Computed values

HSE06 hybrid DFT gives Mg on Hf's site next to interstitial Cu in monoclinic HfO2 in P21/c (charge 0, spin 1/2, about C1 symmetry, nucleus: Cu with 4 O at 1.90 to 1.95 Å, 1 Mg at 2.46 Å and 1 Hf at 2.65 Å, part of the defect and with the most spin) (remark: transition-metal guests' couplings missed their lab check; the orbital term is left out, and may be large) an axial hyperfine parameter b of copper-63 (A∥ = a_iso + 2b) of -265 MHz.
HSE06 hybrid DFT gives the C-Cu pair (C_O–Cu_i) in alpha-quartz SiO2 in P3_221 (charge +2, spin 1/2, about C1 symmetry, nucleus: Cu with 2 O at 1.86 to 1.89 Å and 1 C at 2.11 Å, part of the defect, 2.11 Å from the atom with the most spin) (remark: transition-metal guests' couplings missed their lab check; may be spin-contaminated; the orbital term is left out, and may be large) an axial hyperfine parameter b of copper-63 (A∥ = a_iso + 2b) of -187 MHz.
DD-PBE0 on HSE06 geometries gives the Cu-N pair (Cu_Zn–N_O) in wurtzite ZnO (charge +3, spin 1/2, about Cs symmetry, nucleus: Cu with 2 O at 1.81 Å and 1 N at 1.88 Å, part of the defect, 1.88 Å from the atom with the most spin) (remark: transition-metal guests' couplings missed their lab check; may be spin-contaminated; the orbital term is left out, and may be large) an axial hyperfine parameter b of copper-63 (A∥ = a_iso + 2b) of 160 MHz.